tetragonal Mn₃Co₂Ni (P4/mmm, no. 123)
functional: SevenNet-l3i5 (machine-learned potential)
bulk modulus: 79 GPa

trigonal Al₃GaAs₄ (P3m1, no. 156)
functional: GFN1-xTB (tight binding)
polycrystalline shear modulus in the Voigt-Reuss-Hill approximation: 28.63 GPa
Young's modulus (Voigt–Reuss–Hill average): 74.84 GPa
elastic modulus C11: 105.6 GPa
elastic modulus C12: 50.09 GPa
elastic modulus C13: 35.05 GPa
elastic modulus C33: 129.7 GPa